Calculated properties

N12 gives the (100) facet of Pb₂SnSSe₂ (space group Imm2) (6.3 Å thick layer) a CBM depth below vacuum of 3.9 eV.

PBEsol gives the (112̄0) facet of ordered Mg₀.₈Zn₀.₂Se (space group R3m) (6.2 Å thick layer) a CBM depth below vacuum of 3.4 eV.